First-principles data

According to HSE06, BeRbI3 (001) (C2/m, No. 12) (6.0 Å thick film) has an electron affinity of 1.5 eV.

At the PBEsol level, a neutral missing Rh atom (v_Rh) (14-fold site) in Ga3Rh4Cr (R-3m, No. 166) (supercell of 32 atoms) shows a mean density of states in a window of roughly ±0.4 eV centred on EF of 0.602 states/eV per atom, a degree of spin polarisation around EF of 48.85 %, a cell spin magnetic moment of 12.28 μB and a largest atomic spin magnetic moment of 3.002 μB.

According to r2SCAN, In3Mg8 (C2/m, No. 12) has a cell parameter a of 9.904 Å, a cell length b of 4.466 Å, a lattice constant c of 11.46 Å, a density ρ of 3.645 g cm⁻³, a mean nearest-neighbor separation of 3.116 Å and a conventional unit cell angle β of 104.4 deg.

At the HSE06 level, CdZnSb2Te4Cl2 (C2/m, No. 12) (remark: doubtful: the cell and its end members may not have kept one structure) shows a mixing energy relative to CdSbTe2Cl and ZnSbTe2Cl in the C2/m structure of 14.61 meV/atom.

According to r²SCAN+D3(BJ), a nanosheet of ordered Sb2Se1.5Te1.5 (remark: doubtful) has an electron affinity of 4.6 eV.

According to r²SCAN+SOC, Sn substituting for Ge (site 1 of 2) in SrMgRh2Ge2 (P4mm) (1 in 8) has a substitutional energy of 0.3 eV.

At the HSE06 level, SnAlMg4 (101) (P4/mmm, No. 123) (15.4 Å thick film) (remark: doubtful: it includes the strain energy of another functional's geometry) shows a specific surface energy of 0.5 J m⁻².

According to optB88-vdW, Pb substituting for W in scheelite-type BaWO4 (I41/a) (25% Pb) has a cell spin magnetic moment of 2 μB and a largest atomic spin magnetic moment of 0.465 μB.

At the r2SCAN level, Cl substituting for S in FrAg3S2 (P-3m1) (1 in 12) shows a cell parameter a of 5.914 Å, a lattice constant c of 6.481 Å, an average distance from the dopant site to its 3 nearest neighbors of 2.835 Å and a relative change in volume per atom of 0.989 %.

According to PBEsol, BiMgO3 (11-20) (R-3, No. 148) (5.6 Å thick film) has an ionization potential (IP) of 6.3 eV.

According to HSE03, PbAg2Br4 (110) (C2/m, No. 12) (12.7 Å thick film) has a calculated bandgap of 3.4 eV.

At the PBEsol level, Zn2Ag3La (P6_3/mmc, No. 194) shows a bulk elastic modulus of 80 GPa.